Computed values

CuLaS2 [P21/c], conduction electrons by r²SCAN+SOC -> thermopower S with 1e+18 carriers/cm³ at 900 K -680 μV/K, thermopower S with 1e+19 carriers/cm³ at 900 K -483 μV/K, thermopower S with 1e+20 carriers/cm³ at 900 K -294 μV/K, thermopower S with 1e+21 carriers/cm³ at 900 K -137 μV/K
beta-HfNBr, conduction electrons by HSE06+SOC -> thermopower S with 1e+18 carriers/cm³ at 900 K -683 μV/K, thermopower S with 1e+19 carriers/cm³ at 900 K -485 μV/K, thermopower S with 1e+20 carriers/cm³ at 900 K -286 μV/K, thermopower S with 1e+21 carriers/cm³ at 900 K -95 μV/K
Ca2Al2O5 [Ima2], electrons by r²SCAN+SOC -> thermopower S with 1e+18 carriers/cm³ at 900 K -547 μV/K, thermopower S with 1e+19 carriers/cm³ at 900 K -350 μV/K, thermopower S with 1e+20 carriers/cm³ at 900 K -166 μV/K
PdSr4O6 [R-3c], holes by r²SCAN+SOC -> thermopower S with 1e+18 carriers/cm³ at 900 K 796 μV/K, thermopower S with 1e+19 carriers/cm³ at 900 K 598 μV/K, thermopower S with 1e+20 carriers/cm³ at 900 K 401 μV/K, thermopower S with 1e+21 carriers/cm³ at 900 K 212 μV/K
SnK2As2S6 [P-3], conduction electrons by r²SCAN+SOC -> thermopower S with 1e+18 carriers/cm³ at 900 K -574 μV/K, thermopower S with 1e+19 carriers/cm³ at 900 K -377 μV/K, thermopower S with 1e+20 carriers/cm³ at 900 K -192 μV/K, thermopower S with 1e+21 carriers/cm³ at 900 K -50 μV/K
WMg3N4 [Pmn21], holes by r²SCAN+SOC -> thermopower S with 1e+18 carriers/cm³ at 900 K 853 μV/K, thermopower S with 1e+19 carriers/cm³ at 900 K 655 μV/K, thermopower S with 1e+20 carriers/cm³ at 900 K 457 μV/K, thermopower S with 1e+21 carriers/cm³ at 900 K 262 μV/K
HfSc2Ag2S6 [P-31m], conduction electrons by HSE06+SOC -> thermopower S with 1e+18 carriers/cm³ at 900 K -707 μV/K, thermopower S with 1e+19 carriers/cm³ at 900 K -509 μV/K, thermopower S with 1e+20 carriers/cm³ at 900 K -313 μV/K, thermopower S with 1e+21 carriers/cm³ at 900 K -134 μV/K
As2P [C2/m], holes by HSE06+SOC -> thermopower S with 1e+18 carriers/cm³ at 900 K 668 μV/K, thermopower S with 1e+19 carriers/cm³ at 900 K 470 μV/K, thermopower S with 1e+20 carriers/cm³ at 900 K 277 μV/K, thermopower S with 1e+21 carriers/cm³ at 900 K 114 μV/K
InYO3 [R-3c], holes by HSE06+SOC -> thermopower S with 1e+18 carriers/cm³ at 900 K 819 μV/K, thermopower S with 1e+19 carriers/cm³ at 900 K 620 μV/K, thermopower S with 1e+20 carriers/cm³ at 900 K 422 μV/K, thermopower S with 1e+21 carriers/cm³ at 900 K 224 μV/K
CuScSi [Pnma], conduction electrons by r²SCAN+SOC (remark: The undoped crystal's own electrons and holes change the coefficient by 10 μV/K or more up to 10²¹ per cm³ at 300 K, up to 10²¹ at 600 K and up to 10²¹ at 900 K, and the second set's often at heavier doping and lower temperature too. Those values, of which some even have their sign reversed, hang on the overlap, and on giving electrons and holes the same relaxation time. r2SCAN can close a real gap. HSE06 gives these bands no gap) -> thermopower S with 1e+18 carriers/cm³ at 900 K 5 μV/K, thermopower S with 1e+19 carriers/cm³ at 900 K 5 μV/K, thermopower S with 1e+20 carriers/cm³ at 900 K 4 μV/K, thermopower S with 1e+21 carriers/cm³ at 900 K -9 μV/K
GaInTe3 [Cc], conduction electrons by r²SCAN+SOC (remark: The undoped crystal's own electrons and holes change the coefficient by 10 μV/K or more up to 10¹⁸ per cm³ at 900 K, and the second set's often at heavier doping and lower temperature too. Those values hang on the gap, and on giving electrons and holes the same relaxation time. r2SCAN usually makes a gap too narrow. HSE06 gives these bands a gap of 1.18 eV) -> thermopower S with 1e+18 carriers/cm³ at 900 K -502 μV/K, thermopower S with 1e+19 carriers/cm³ at 900 K -453 μV/K, thermopower S with 1e+20 carriers/cm³ at 900 K -265 μV/K, thermopower S with 1e+21 carriers/cm³ at 900 K -112 μV/K
Sr2GeSe2S2 [Ama2], holes by HSE06+SOC -> thermopower S with 1e+18 carriers/cm³ at 900 K 746 μV/K, thermopower S with 1e+19 carriers/cm³ at 900 K 548 μV/K, thermopower S with 1e+20 carriers/cm³ at 900 K 351 μV/K, thermopower S with 1e+21 carriers/cm³ at 900 K 161 μV/K
Li3PrSb2 [P-3m1], holes by HSE06 -> thermopower S with 1e+18 carriers/cm³ at 900 K -7 μV/K, thermopower S with 1e+19 carriers/cm³ at 900 K 22 μV/K, thermopower S with 1e+20 carriers/cm³ at 900 K 133 μV/K
BiLaO3 [Pnma], holes by HSE06+SOC -> thermopower S with 1e+18 carriers/cm³ at 900 K 668 μV/K, thermopower S with 1e+19 carriers/cm³ at 900 K 470 μV/K, thermopower S with 1e+20 carriers/cm³ at 900 K 276 μV/K, thermopower S with 1e+21 carriers/cm³ at 900 K 108 μV/K
ordered Cd0.25Zn0.75Se [Amm2], conduction electrons by HSE06+SOC -> thermopower S with 1e+18 carriers/cm³ at 900 K -382 μV/K, thermopower S with 1e+19 carriers/cm³ at 900 K -195 μV/K, thermopower S with 1e+20 carriers/cm³ at 900 K -66 μV/K
BaIn2O4 [P21/m], electrons by r²SCAN+SOC -> thermopower S with 1e+18 carriers/cm³ at 900 K -500 μV/K, thermopower S with 1e+19 carriers/cm³ at 900 K -304 μV/K, thermopower S with 1e+20 carriers/cm³ at 900 K -130 μV/K
C26H32N4O8Zn [P-1], conduction electrons by HSE06+SOC -> thermopower S with 1e+18 carriers/cm³ at 900 K -750 μV/K, thermopower S with 1e+19 carriers/cm³ at 900 K -551 μV/K, thermopower S with 1e+20 carriers/cm³ at 900 K -352 μV/K, thermopower S with 1e+21 carriers/cm³ at 900 K -146 μV/K
TlC4O2F2 [P-1], holes by r²SCAN+SOC -> thermopower S with 1e+18 carriers/cm³ at 900 K 824 μV/K, thermopower S with 1e+19 carriers/cm³ at 900 K 626 μV/K, thermopower S with 1e+20 carriers/cm³ at 900 K 427 μV/K, thermopower S with 1e+21 carriers/cm³ at 900 K 231 μV/K
CeNa8Si6O18 [R-3m], conduction electrons by HSE06+SOC (remark: The electrons are so heavy that they may hop rather than move in bands, which the calculation assumes) -> thermopower S with 1e+18 carriers/cm³ at 900 K -927 μV/K, thermopower S with 1e+19 carriers/cm³ at 900 K -729 μV/K, thermopower S with 1e+20 carriers/cm³ at 900 K -530 μV/K, thermopower S with 1e+21 carriers/cm³ at 900 K -325 μV/K
Al2CuAsSe2 [I-4m2], conduction electrons by HSE06+SOC -> thermopower S with 1e+18 carriers/cm³ at 900 K -495 μV/K, thermopower S with 1e+19 carriers/cm³ at 900 K -305 μV/K, thermopower S with 1e+20 carriers/cm³ at 900 K -162 μV/K
PbFCl-type PbIF, conduction electrons by HSE06+SOC -> thermopower S with 1e+18 carriers/cm³ at 900 K -543 μV/K, thermopower S with 1e+19 carriers/cm³ at 900 K -348 μV/K, thermopower S with 1e+20 carriers/cm³ at 900 K -176 μV/K, thermopower S with 1e+21 carriers/cm³ at 900 K -98 μV/K
In2Cu2SiS6 [Cc], holes by r²SCAN+SOC (remark: The undoped crystal's own electrons and holes change the coefficient by 10 μV/K or more up to 10¹⁸ per cm³ at 600 K and up to 10¹⁹ at 900 K, and the second set's often at heavier doping and lower temperature too. Those values, of which some even have their sign reversed, hang on the gap, and on giving electrons and holes the same relaxation time. r2SCAN usually makes a gap too narrow. HSE06 gives these bands a gap of 1.69 eV) -> thermopower S with 1e+18 carriers/cm³ at 900 K -314 μV/K, thermopower S with 1e+19 carriers/cm³ at 900 K 448 μV/K, thermopower S with 1e+20 carriers/cm³ at 900 K 385 μV/K, thermopower S with 1e+21 carriers/cm³ at 900 K 195 μV/K
ε-In2S3, conduction electrons by r²SCAN+SOC -> thermopower S with 1e+18 carriers/cm³ at 900 K -352 μV/K, thermopower S with 1e+19 carriers/cm³ at 900 K -172 μV/K
MoZnBa2O6 [Fm-3m], holes by HSE06+SOC -> thermopower S with 1e+18 carriers/cm³ at 900 K 890 μV/K, thermopower S with 1e+19 carriers/cm³ at 900 K 692 μV/K, thermopower S with 1e+20 carriers/cm³ at 900 K 493 μV/K, thermopower S with 1e+21 carriers/cm³ at 900 K 295 μV/K
InGaN2 [I-42d], holes by HSE06+SOC -> thermopower S with 1e+18 carriers/cm³ at 900 K 764 μV/K, thermopower S with 1e+19 carriers/cm³ at 900 K 566 μV/K, thermopower S with 1e+20 carriers/cm³ at 900 K 369 μV/K, thermopower S with 1e+21 carriers/cm³ at 900 K 183 μV/K
Zr7Ca2O16 [R-3], holes by r²SCAN+SOC -> thermopower S with 1e+18 carriers/cm³ at 900 K 765 μV/K, thermopower S with 1e+19 carriers/cm³ at 900 K 567 μV/K, thermopower S with 1e+20 carriers/cm³ at 900 K 369 μV/K, thermopower S with 1e+21 carriers/cm³ at 900 K 176 μV/K
La2Ba2O5 [Pnma], holes by r²SCAN+SOC -> thermopower S with 1e+18 carriers/cm³ at 900 K 782 μV/K, thermopower S with 1e+19 carriers/cm³ at 900 K 583 μV/K, thermopower S with 1e+20 carriers/cm³ at 900 K 385 μV/K, thermopower S with 1e+21 carriers/cm³ at 900 K 184 μV/K
Sc2WO6 [P321], holes by r²SCAN+SOC (remark: The holes are so heavy that they may hop rather than move in bands, which the calculation assumes) -> thermopower S with 1e+18 carriers/cm³ at 900 K 870 μV/K, thermopower S with 1e+19 carriers/cm³ at 900 K 672 μV/K, thermopower S with 1e+20 carriers/cm³ at 900 K 473 μV/K, thermopower S with 1e+21 carriers/cm³ at 900 K 276 μV/K
CrCaO4 [Cmcm], conduction electrons by HSE06+SOC -> thermopower S with 1e+18 carriers/cm³ at 900 K -867 μV/K, thermopower S with 1e+19 carriers/cm³ at 900 K -668 μV/K, thermopower S with 1e+20 carriers/cm³ at 900 K -470 μV/K, thermopower S with 1e+21 carriers/cm³ at 900 K -272 μV/K
TeO2 [Fdd2], conduction electrons by HSE06+SOC -> thermopower S with 1e+18 carriers/cm³ at 900 K -638 μV/K, thermopower S with 1e+19 carriers/cm³ at 900 K -441 μV/K, thermopower S with 1e+20 carriers/cm³ at 900 K -258 μV/K, thermopower S with 1e+21 carriers/cm³ at 900 K -141 μV/K
Mo2Se3S [P3m1], electrons by r²SCAN+SOC (remark: The undoped crystal's own electrons and holes change the coefficient by 10 μV/K or more up to 10¹⁹ per cm³ at 900 K, and the second set's often at heavier doping and lower temperature too. Those values hang on the gap, and on giving electrons and holes the same relaxation time. r2SCAN usually makes a gap too narrow. HSE06 gives these bands a gap of 1.19 eV) -> thermopower S with 1e+18 carriers/cm³ at 900 K -348 μV/K, thermopower S with 1e+19 carriers/cm³ at 900 K -517 μV/K, thermopower S with 1e+20 carriers/cm³ at 900 K -334 μV/K, thermopower S with 1e+21 carriers/cm³ at 900 K -153 μV/K
BiAgS2 [R-3m], conduction electrons by HSE06+SOC -> thermopower S with 1e+18 carriers/cm³ at 900 K 41 μV/K, thermopower S with 1e+19 carriers/cm³ at 900 K -310 μV/K, thermopower S with 1e+20 carriers/cm³ at 900 K -191 μV/K, thermopower S with 1e+21 carriers/cm³ at 900 K -79 μV/K